Simulation summary

## orthorhombic YAlO₃ in Imma, #74
GLLB-SC results
electron effective mass: 0.81 electron masses

## monoclinic ordered AlP₀.₅As₀.₅ in Cm, #8, at 1.5 GPa
DFT (PBEsol) results
remark: doubtful
electron effective mass: 0.31 electron masses

## orthorhombic MgZnHgTe₃ in Imm2, #44, +1% biaxial strain in the (001) plane
DFT (PBEsol) results
electron effective mass: 0.07 electron masses

## cubic ordered Sr₀.₅Ca₀.₅TiO₃ in Fm3̄m, #225
DFT (PBEsol) results
electron effective mass: 0.53 electron masses

## orthorhombic SiTeO₄ in Cmmm, #65
DFT (LDA) results
remark: doubtful: the gap is so narrow that the bands may be inverted
electron effective mass: 0.97 electron masses

## monoclinic ordered Hf₀.₅Zr₀.₅O₂ in Pc, #7
DFT (PBE) results
electron effective mass: 2.03 electron masses

## trigonal Sn₂PtS₅Se in P3m1, #156, +1% uniaxial strain along [0001]
DFT (LDA) results
electron effective mass: 0.36 electron masses

## orthorhombic SrSc₂TiO₆ in Imm2, #44
DFT (PBEsol) results
electron effective mass: 3.46 electron masses